Simulation summary

Crystal, Case, Theory, Remark, Result
monoclinic HfO₂, "C at the O position paired with La at the Hf position (C_O–La_Hf), charge +2, spin 1/2, on the O site with 3 Hf at a mean 2.08 Å, about C1 symmetry, nucleus: La with 7 O at 2.23 to 2.90 Å, part of the defect, 3.22 Å from the atom with the most spin", PBEsol on HSE06 geometries, -, integrated spin magnetization in the atom's Voronoi volume 0.016 electrons
4H-SiC, "B at the C position paired with vanadium at the Si position, 4H polytype, charge -1, spin 1/2, on the quasi-cubic site of C and the quasi-cubic site of Si, about Cs symmetry, nucleus: Si with 4 C at 1.85 to 1.89 Å, 3.1 Å from the atom with the most spin, mean of 2 alike", hybrid DFT (HSE06), a mean over unlike nuclei or directions; sensitive to the k-mesh, integrated spin magnetization in the atom's Voronoi volume 0.008 electrons; l = 0 projected spin population in the atom's PAW sphere 0.003 electrons; N_p↑ − N_p↓ in the atom's PAW sphere 0.004 electrons